Q: What does DFT-r2SCAN give for IrCu3 [R-3m]?
A: The mean Bader charge (Ir) is -0.29 e and the mean Bader charge (Cu) is 0.10 e.

Task: estimate the r2SCAN+rVV10 result for triclinic NaAu(CN$_{3}$S$_{2}$)$_{2}$·3H$_{2}$O [P$\bar{1}$].
Answer: mean Bader charge (S) 0.39 e

Q: What does DFT-r2SCAN give for La18Co28In3 [I4/mmm]?
A: The mean Bader charge (La) is 1.13 e, the mean Bader charge (Co) is -0.59 e and the mean Bader charge (In) is -1.27 e.

Q: What does DFT-r2SCAN give for trigonal OsNa$_{3}$O$_{5}$ [P3$_{1}$21]?
A: The mean Bader charge (Na) is 0.89 e, the mean Bader charge (Os) is 2.64 e and the mean Bader charge (O) is -1.06 e.

Q: What does r2SCAN+rVV10 give for monoclinic Ca$_{6}$P$_{2}$N [P2$_{1}$/c]?
A: The mean Bader charge (Ca) is 1.26 e, the mean Bader charge (P) is -2.29 e and the mean Bader charge (N) is -2.06 e.

Q: What does r2SCAN+U give for monoclinic TaTiO$_{4}$ [Pc]?
A: The mean Bader charge (Ti) is 2.12 e, the mean Bader charge (Ta) is 3.02 e and the mean Bader charge (O) is -1.28 e.

Q: What does DFT-r2SCAN give for La12Ni5Al [Immm]?
A: The mean Bader charge (La) is 0.77 e, the mean Bader charge (Ni) is -1.48 e and the mean Bader charge (Al) is -1.81 e.

Q: What does DFT-r2SCAN give for monoclinic RuCs$_{4}$O$_{5}$ [C2]?
A: The mean Bader charge (Cs) is 0.83 e, the mean Bader charge (Ru) is 2.12 e and the mean Bader charge (O) is -1.09 e.

Task: estimate the DFT-r2SCAN result for monoclinic Sn$_{3}$Ir$_{2}$MgCa$_{2}$ [Cm].
Answer: mean Bader charge (Ca) 1.39 e, mean Bader charge (Mg) 1.47 e, mean Bader charge (Ir) -1.99 e and mean Bader charge (Sn) -0.09 e

Q: What does DFT-r2SCAN give for monoclinic Zn$_{2}$Pt$_{8}$Fe [C2/m]?
A: The mean Bader charge (Fe) is 1.02 e, the mean Bader charge (Pt) is -0.31 e and the mean Bader charge (Zn) is 0.72 e.

Task: estimate the r2SCAN+rVV10 result for monoclinic C$_{15}$H$_{12}$BrClN$_{2}$O$_{3}$ [Cc].
Answer: mean Bader charge (C) 0.25 e, mean Bader charge (H) 0.16 e, mean Bader charge (O) -1.21 e, mean Bader charge (N) -0.84 e, mean Bader charge (Br) -0.06 e and mean Bader charge (Cl) -0.26 e

Q: What does DFT-r2SCAN give for orthorhombic ZnAuAg$_{6}$ [Amm2]?
A: The mean Bader charge (Ag) is 0.01 e, the mean Bader charge (Au) is -0.45 e and the mean Bader charge (Zn) is 0.39 e.